Crystal & Symmetry & Case & Theory & Remark & Result \\
\hline
Ti-Nb-Mo-Cu compound TiNbMoCu & F-43m & +1% (001) biaxial strain & AM05 & - & mean atomic volume 15.2 A^3/atom \\
cobalt aluminum silicide (Co2AlSi) & P4/mmm & - & SevenNet-0 (machine-learned potential) & - & arithmetic mean of the Voigt and Reuss shear moduli 63.84 GPa; E_VRH 169.2 GPa; C11 259.5 GPa; C12 59.86 GPa; C13 152.2 GPa; C33 231.0 GPa \\
Ni1 O6 Sr1 Te1 & P312 & (0001)-plane biaxial strain: +3.6%, cell clamped out of plane & DFT-PBEsol & without LO-TO splitting & highest Γ-point phonon frequency 639 cm⁻¹ \\
Ge3 Si1 Sn2 & Cm & - & hybrid DFT (HSE06) & - & E_form 0.06 eV atom⁻¹ \\
Sr2SbH & P4/nmm & - & DFT-PBEsol & - & C13 13.86 GPa; C33 102.0 GPa; C44 22.84 GPa; ν_VRH 0.201; polycrystalline longitudinal sound velocity 4.029 km s⁻¹; polycrystalline transverse sound velocity 2.464 km s⁻¹ \\
NbTiVSi6 & Fmm2 & - & DFT (r2SCAN) & - & computed Eg 0.00 eV \\
Al2 As5 B2 Ga1 & R3m & - & DFT (r2SCAN) & - & computed minimum direct band gap 0.507 eV \\
ordered Zn2Ta0.5Nb0.5N3 & C2 & - & r2SCAN+rVV10 & - & mean atomic volume 12.3 A^3/atom \\